[r2SCAN meta-GGA] CuAlTeSe(111̄) slab (#9), outermost layer Te, subsurface Al, Te and Al, from the bulk band edges: E_vac − E_VBM = 5.16 eV